Simulation summary

When Sc3Mn2Zn in P4/mmm is calculated with HSE06 (remark: doubtful; without LO-TO splitting), the highest-frequency Γ mode without LO–TO splitting is 215 1/cm.